DFT results

Compound  Symmetry  Method  Remark  Highest zone-center phonon frequency [cm-1]
AlGa3SbP3  R3m  PBEsol  without LO-TO splitting  403
In2O2BrI  P4mm  PBE+D3(BJ)  without LO-TO splitting  560